DFT results

zincblende GaAs (F-43m), Sc_Ga defect, in the q = 0 charge state; r2SCAN (remark: such values missed their lab check, which had only other elements; one k-point can split like atoms by about 0.3 eV); Ga 2p ΔBE (initial state, defective minus perfect crystal, 3-atom average at 4.0 Å from the defect center) 0.01 eV; Ga 2p ΔBE (initial state, defective minus perfect crystal, 8-atom average at 4.1 Å from the defect center) 0.00 eV
Hf0.5Zr0.5O2 in the tetragonal P42/nmc structure with La replacing 12.5% of the cations and F replacing 6.25% of the anions, fully relaxed Hf14Zr14La4O60F4 supercell, one special quasi-random structure; HSE06 (remark: the same calculation in r2SCAN+rVV10 missed its lab check; the tetragonal cell is distorted, and is tetragonal only on average); mean static k value at fixed strain 25.2; minimum principal value of the static relative permittivity tensor at fixed strain 23.0; intermediate principal static dielectric constant (strain-clamped) 24.2; maximum principal value of the clamped static dielectric tensor (constant strain) 28.5
amorphous In-Zn oxide (In:Zn = 5:1), In atom (neighbours O at 2.01, 2.07, 2.08 and 2.13 Å; nearest metal In at 3.42 Å; 2.41 Å from the defect) at an O vacancy (charge +2; the missing O was bonded to 4 In; nearest metals In at 2.4 Å, In at 2.4 Å, In at 2.6 Å, In at 2.7 Å and In at 3.6 Å); LAK ΔSCF on r²SCAN geometries (remark: not checked against measurements; a learned potential made the glass; without the cell's charged background, about 0.2 eV higher per unit of positive charge); In 3d binding energy relative to the average for indium in the defect-free film 0.41 eV
polar orthorhombic (Pca21) Hf0.25Zr0.75O2 with Ti on 3.12% of the cation sites, zero stress, single Zr24Hf7TiO64 SQS, single domain, axis 1 ∥ long axis, axis 3 ∥ P (fluorite reference); r2SCAN (remark: not checked against measurements); piezoelectric tensor element e33 -1.69 C/m2; piezoelectric tensor element e31 -2.52 C/m2; piezoelectric tensor element e32 -2.11 C/m2; piezoelectric tensor element e15 -0.44 C/m2; piezoelectric tensor element e24 0.67 C/m2
BN (F-43m), interstitial Cr, neutral, 1e20 defects/cm³; PBEsol (partly with r²SCAN force constants) + T-matrix and Boltzmann transport (remark: the same calculation in r2SCAN missed its lab check; may not be converged in the phonon mesh; from a small supercell, whose images affect the defect strongly; rough, as a distortion around the defect is nearly unstable); κ_lat(200 K) 192 W m-1 K-1; κ_lat(400 K) 178 W m-1 K-1; κ_lat(600 K) 172 W m-1 K-1
interstitial H near the interface of Al2O3 on 4H-SiC(0001), 3.8 Å into the amorphous Al2O3 from interface 2, the C face, (000-1), of 4H-SiC against Al2O3, bonded to 2 O at charge +1, bonded to 1 O at charge -1; HISS (remark: one site in one model; shallow levels aren't counted; includes a wider rearrangement of the stack; involves a charge that breaks a bond of the interface's own; the H stays a proton, with its electrons on the stack's own atoms); thermodynamically stable charge state with EF at the 4H-SiC valence band maximum 1 e; most stable charge state when EF lies at the CBM of 4H-SiC -1 e
beta-Ga2O3 (C2/m), Li on Ga's site next to Si on Ga's site, charge -1, at a 4-fold site of Ga and a 6-fold site of Ga, C1 symmetry, local vibrational mode: the 3rd highest of 4, mainly a stretch of O-Si; r2SCAN (remark: its lab check passed, but had no case like this); harmonic vibrational frequency shift on substituting ³⁰Si for the defect's ²⁸Si -7.3 cm-1; change in harmonic vibrational frequency on ¹⁸O labelling of one ¹⁶O lying 1.65 Å from the Si of the defect -20.9 cm-1
reaction of adsorbed HI with adsorbed F to give adsorbed HF and adsorbed I on Ru(0001) pre-covered with 11.8 F atoms per nm², supercell area of 1.02 nm²; harmonic transition-state theory on RPBE//rev-vdW-DF2 (remark: an adsorbed state may be short-lived; the barrier may be far too high, as the top wasn't joined to the reactant; a lower path, on which other bonds change too, may exist; no saddle, as the path falls straight to the products); common logarithm of the rate constant of the back reaction in s⁻¹ per site, at 300 °C and unit coverages -8.9